Simulation summary

At the r²SCAN level, tetragonal YAuGa3 (#119) shows a field gradient Vzz (Y) of 2.09 ×10²¹ V/m² and a field gradient's asymmetry (Y) of 0.00.
At the r2SCAN shifted to the HSE06 gap + SOC level, hexagonal RbAuF2 (#194) shows a refractive index at long wavelengths of 1.58, an electronic permittivity of 2.49, a refractive index at 589 nm of 1.60, a birefringence at long wavelengths of 0.033, a birefringence at 589 nm of 0.046 and a Abbe number of 32.
At the r2SCAN+U+rVV10 level, monoclinic C6H18N2O10Te2V2 (#14) shows a hole density of states mass of 7.9 m_e, an effective density of valence states at 300 K of 5.6e+20 per cm³ and a distance to the next valence band of 0.00 eV.
According to HSE06, columbite calcium metaniobate has a calculated band gap of 5.34 eV.
According to r²SCAN, monoclinic Ba2Zn2Ga3 (#12) has an elastic constant (C44) of 21.5 GPa, an elastic constant (C55) of 13.6 GPa, an elastic constant (C66) of 11.6 GPa, an elastic constant (C15) of -8.9 GPa, an elastic constant (C25) of -1.5 GPa and an elastic constant (C35) of 0.5 GPa.
According to r²SCAN, hexagonal BaSr4Al5Sn (#187) has a plasma frequency of 2.54 eV, a rms Fermi velocity of 4.43 ×10⁵ m/s, a resistivity times mean free path of 35.8 ×10⁻¹⁶ Ω m², a lowest plasma frequency of 2.44 eV, a highest plasma frequency of 2.72 eV and a resistivity times mean free path along best axis of 34.3 ×10⁻¹⁶ Ω m².
At the r2SCAN + SOC level, NaHg(SO4)F (C2/c) shows a valence spin splitting of 0.00 meV, a valence spin splitting coefficient α of 0.00 eV Å, a conduction spin splitting of 0.00 meV and a conduction spin splitting coefficient α of 0.00 eV Å.
According to r²SCAN, tetragonal TiNi2Zn (#123) has a formation energy of -0.35 eV per atom.
According to r²SCAN, In6Ga7 (R-3m) has a unscreened plasma energy of free electrons of 8.59 eV, a least unscreened plasma energy over polarisations of 7.96 eV, a lowest plasmon of 12.16 eV, a plasmonic quality −ε1/ε2 at 633 nm of 3.1, a sunlight absorbed by an opaque piece of 8 % and a daylight through a 10 nm film of 11 %.
According to r²SCAN, hexagonal Ni2HfGe (#194) has an electrons per atom (filled shells, Ni 3d) of 8.8, a band centre from the Fermi level (filled shells, Ni 3d) of -2.51 eV, an electrons per atom (filled shells, Hf 5d) of 3.1, a band centre from the Fermi level (filled shells, Hf 5d) of -2.99 eV, an electrons per atom (filled shells, Ge 4s) of 1.4 and a band centre from the Fermi level (filled shells, Ge 4s) of -9.96 eV.
At the r²SCAN level, triclinic TlCu2(SeO3)2 (#2) shows a volume of 18.1 Å³ per atom.
According to r²SCAN, tetragonal CaPtAgGa2 (#129) has a calculated band gap of 0.00 eV.
At the r2SCAN+rVV10 level, Ca3In5Br12 (P-62m) shows a volume of 31.4 Å³ per atom.
At the r²SCAN level, rhombohedral Sr2Pd6GaP (#166) shows an elastic constant (C11) of 141 GPa, an elastic constant (C12) of 69.5 GPa, an elastic constant (C13) of 82.5 GPa, an elastic constant (C33) of 112 GPa, an elastic constant (C44) of 24.9 GPa and an elastic constant (C14) of -13.4 GPa.
At the r2SCAN+U level, triclinic NiFe2V3(PO4)6 (#1) shows a mean Bader basin volume (Ni) of 8.4 Å³, a mean Bader basin volume (Fe) of 10.9 Å³, a mean Bader basin volume (V) of 6.8 Å³, a mean Bader basin volume (P) of 2.8 Å³ and a mean Bader basin volume (O) of 14.9 Å³.
At the r2SCAN+rVV10 level, orthorhombic RbPu2Br7 (#65) shows an electron mass (along b) of 2.9 m_e and an electron mass (along a) of 7.4 m_e.